DFT results

## Zr4O (space group R-3), (2-1-13) surface
DFT (PBEsol) results
E_vac − E_F: 3.68 eV

## Cu2GaAlO4 (space group P-3m1)
r²SCAN+rVV10 results
crystallographic density D_x: 5.80 g/cm3
formation energy ΔE_cp relative to the most competing phases: 9 meV atom⁻¹
cohesion energy: 5.23 eV/atom